Calculated properties

CdMgS2 in R3m, Mg_{i}^0 defect, 32 atoms per supercell, pure elements as reference
functional: HSE06
remark: doubtful: it includes the strain energy of another functional's geometry
E_f: 2.04 eV

In4GaAs2Sb3 in I-4m2, neutral In-on-Sb antisite (site 1 of 2), 30-atom cell, from the pure elements
functional: r²SCAN
E_f: 1.49 eV